{"formula": "gaseous Co(OAc)3⁺", "case": "doublet, cation of: tris(acetato)cobalt", "xc": "r²SCAN-D4//ωB97X-D3(BJ)", "electronic energy of the quartet relative to the doublet [eV]": 1.28}